- aqueous [Sn(H3SiO4)(OH)5]²⁻, octahedral, singlet, ligand bound by 1 O, protonated at O ×3; ligand, in any protonation state: silicate: ωB97M-V/SMD//B3LYP-D4 with no outer waters intrinsic atomic orbital partial charge on tin 1.91 e, IAO fragment charge of the H₃SiO₄ ligand -0.86 e, mean IAO partial charge on the OH ligands -0.61 e, IAO partial charge of the most positively charged hydrogen atom 0.416 e
- water-solvated [Sn(H₂O)₆]⁴⁺ cation, geometry: octahedral, multiplicity: 1: ωB97M-V/SMD//B3LYP-D4 with no outer waters intrinsic atomic orbital partial charge on tin 2.19 e, mean net charge per inner-sphere water molecule in the intrinsic atomic orbital basis 0.30 e, IAO partial charge of the most positively charged hydrogen atom 0.482 e
- dication [SnCl₂(H₂O)₄]²⁺ in water, geometry: octahedral, multiplicity: 1: ωB97M-V/SMD//B3LYP-D4 with no outer waters intrinsic atomic orbital partial charge on tin 1.76 e, average IAO charge per Cl ligand -0.39 e, mean net charge per inner-sphere water molecule in the intrinsic atomic orbital basis 0.25 e, IAO partial charge of the most positively charged hydrogen atom 0.467 e